Simulation summary

With r2SCAN+rVV10, we obtain for the hexagonal Mg(0001)/hexagonal Sc$_5$Ge$_3$(0001) interface an interface separation energy of 1.64 J/m2, a shortest film–substrate distance of 2.87 Å and a contact potential difference Φ(Mg) − Φ(Sc$_5$Ge$_3$) of 1.43 eV. With r2SCAN+rVV10, we obtain for the cubic HfW$_2$(100)/cubic PtAl(100) interface an interface separation energy of 3.76 J/m2, a shortest film–substrate distance of 2.53 Å and a contact potential difference Φ(HfW$_2$) − Φ(PtAl) of -0.780 eV. With r2SCAN+rVV10, we obtain for the orthorhombic AlGaN$_2$(110) [wurtzite (10-10)]/orthorhombic Sr$_3$As$_4$(010) interface an interface separation energy of 1.23 J/m2, a shortest film–substrate distance of 2.52 Å and an interface dipole barrier of 1.36 eV. With r2SCAN+rVV10, we obtain for the rhombohedral NaNO$_3$(10$\bar{1}$1)/monoclinic ZrS$_3$(001) interface an interface separation energy of 0.195 J/m2, a shortest film–substrate distance of 2.91 Å and an interface dipole barrier of -0.169 eV. Calculations on P42/mnm MoO2(100) on P4/mmm PdHg(110), fit 3 with r2SCAN+rVV10 yield an interface separation energy of 0.607 J/m2, a shortest film–substrate distance of 2.31 Å and a contact potential difference Φ(MoO$_2$) − Φ(PdHg) of 1.13 eV. Calculations on the orthorhombic PtO$_2$(110)/tetragonal SnO$_2$(100) interface with r2SCAN+rVV10 yield an interface separation energy of 0.954 J/m2, a shortest film–substrate distance of 2.03 Å and an interface dipole barrier of -0.0543 eV. Calculations on the face-centered cubic Pt(111)/rhombohedral PdCoO$_2$(01$\bar{1}$5) interface with r2SCAN+rVV10 yield an interface separation energy of 2.72 J/m2, a shortest film–substrate distance of 2.57 Å and a contact potential difference Φ(Pt) − Φ(PdCoO$_2$) of 1.52 eV. With r2SCAN+rVV10, we obtain for the tetragonal AgIn$_5$Se$_8$(001)/cubic BaSnO$_3$(100) interface an interface separation energy of 0.728 J/m2, a shortest film–substrate distance of 2.39 Å and an interface dipole barrier of -0.316 eV. With r2SCAN+rVV10, we obtain for the face-centered cubic Al(110)/rhombohedral double perovskite Ba$_2$BiSbO$_6$(11$\bar{2}$0) interface (remark: this method failed a lab check: work of separation) an interface separation energy of 1.74 J/m2. Calculations on the rhombohedral Bi$_2$Se$_3$(0001)/trigonal BaMg$_2$As$_2$(0001) interface with r2SCAN+rVV10 yield an interface separation energy of 0.447 J/m2, a shortest film–substrate distance of 2.71 Å and an interface dipole barrier of 0.365 eV. With r2SCAN+rVV10, we obtain for Fd-3m LaNi2(100) on Fm-3m Cu(100), fit 2 an interface separation energy of 3.15 J/m2, a shortest film–substrate distance of 2.47 Å and a contact potential difference Φ(LaNi$_2$) − Φ(Cu) of -1.13 eV. Calculations on the orthorhombic GeS(100)/cubic LaP(100) interface with r2SCAN+rVV10 yield an interface separation energy of 0.912 J/m2, a shortest film–substrate distance of 2.54 Å and an interface dipole barrier of 0.769 eV. Calculations on P6/mmm TaB2(10-11) on Fm-3m MgO(100) with r2SCAN+rVV10 (remark: this method failed a lab check: work of separation) yield an interface separation energy of 0.964 J/m2. Calculations on the 3C-Ag(100)/tetragonal Rb$_2$HgO$_2$(001) interface, coincidence cell 2 with r2SCAN+rVV10 (remark: this method failed a lab check: work of separation) yield an interface separation energy of 0.299 J/m2. Calculations on the face-centered cubic Pd(111)/rhombohedral Al$_2$O$_3$(0001) interface with r2SCAN+rVV10 (remark: this method failed a lab check: work of separation) yield an interface separation energy of 1.62 J/m2. With r2SCAN+rVV10, we obtain for the cubic InAs(110)/tetragonal CuInSe$_2$(101) interface, coincidence cell 2 an interface separation energy of 0.638 J/m2, a shortest film–substrate distance of 2.42 Å and an interface dipole barrier of -0.414 eV. Calculations on the defect chalcopyrite ZnIn$_2$Te$_4$(100)/cubic InP(100) interface, coincidence cell 2 with r2SCAN+rVV10 yield an interface separation energy of 1.23 J/m2, a shortest film–substrate distance of 2.29 Å and an interface dipole barrier of 0.480 eV. With r2SCAN+rVV10, we obtain for I-42d ZnCN2(110) on P63/mmc WSe2(0001) an interface separation energy of 0.307 J/m2, a shortest film–substrate distance of 3.16 Å and an interface dipole barrier of 0.157 eV. Calculations on the cubic Rb$_2$Se(110)/tetragonal CuInSe$_2$(110) interface with r2SCAN+rVV10 yield an interface separation energy of 0.692 J/m2, a shortest film–substrate distance of 2.60 Å and an interface dipole barrier of -2.25 eV. Calculations on the 3C-Ag(111)/rhombohedral SnSb$_2$Te$_4$(0001) interface with r2SCAN+rVV10 (remark: this method failed a lab check: work of separation) yield an interface separation energy of 0.814 J/m2. With r2SCAN+rVV10, we obtain for I4/mmm TiGa3(112) on Fm-3m Cu(110), fit 2 an interface separation energy of 2.97 J/m2, a shortest film–substrate distance of 2.36 Å and a contact potential difference Φ(TiGa$_3$) − Φ(Cu) of -0.402 eV. With r2SCAN+rVV10, we obtain for CoAl(110) on TaN-ended Ta2N(−12−11) (ε-Fe2N structure) a work of interfacial separation per unit area of 3.99 J/m2, a work of adhesion W$_{ad}$ (at most 2γ_metal) of 3.99 J/m2, a contact angle of 60.6 deg and an interfacial distance of 2.15 Å. With r2SCAN+rVV10, we obtain for P21/c ZrO2(11-1) on P2/c YTaO4(11-1) an interface separation energy of 2.25 J/m2, a shortest film–substrate distance of 1.91 Å and an interface dipole barrier of -0.182 eV. Calculations on the hexagonal LaZn$_5$(0001)/cubic TiW(111) [bcc (111)] interface with r2SCAN+rVV10 yield an interface separation energy of 3.85 J/m2, a shortest film–substrate distance of 2.53 Å and a contact potential difference Φ(LaZn$_5$) − Φ(TiW) of 0.369 eV. With r2SCAN+rVV10, we obtain for P4/nmm WO3(001) on Fdd2 Ag2O3(010) an interface separation energy of 0.646 J/m2, a shortest film–substrate distance of 1.97 Å and an interface dipole barrier of 0.182 eV. Calculations on Al(111)/rock salt-type NaF(110) with r2SCAN+rVV10 (remark: this method failed a lab check: a work of adhesion's change between two substrates) yield a work of interfacial separation per unit area of 0.630 J/m2, a work of adhesion W$_{ad}$ (at most 2γ_metal) of 0.634 J/m2 and a contact angle of 113 deg. Calculations on the orthorhombic SrN$_6$(001)/B2 TlCl(110) interface with r2SCAN+rVV10 yield an interface separation energy of 0.321 J/m2, a shortest film–substrate distance of 2.70 Å and an interface dipole barrier of 1.29 eV. Calculations on Bi(0001)/Al-terminated 211 MAX-type Ta$_2$AlC(0001) with r2SCAN+rVV10 yield a work of interfacial separation per unit area of 1.12 J/m2, a work of adhesion W$_{ad}$ (at most 2γ_metal) of 0.622 J/m2, a contact angle of 0 deg and an interfacial distance of 2.42 Å. With r2SCAN+rVV10, we obtain for the monoclinic Lu$_2$WO$_6$(001)/tetragonal CuGaS$_2$(110) interface an interface separation energy of 1.31 J/m2, a shortest film–substrate distance of 1.82 Å and an interface dipole barrier of -0.904 eV. With r2SCAN+rVV10, we obtain for the cubic AuZn(100)/hexagonal WC(10$\bar{1}$0) interface an interface separation energy of 2.82 J/m2, a shortest film–substrate distance of 2.03 Å and a contact potential difference Φ(AuZn) − Φ(WC) of -1.10 eV. Calculations on the cubic BaTe(100)/cubic Y$_2$Ti$_2$O$_7$(100) interface with r2SCAN+rVV10 yield an interface separation energy of 0.761 J/m2, a shortest film–substrate distance of 2.41 Å and an interface dipole barrier of 0.111 eV. Calculations on the orthorhombic Ba$_2$ZnAs$_2$(010)/scheelite HfGeO$_4$(001) interface with r2SCAN+rVV10 yield an interface separation energy of 0.678 J/m2, a shortest film–substrate distance of 2.79 Å and an interface dipole barrier of -1.02 eV.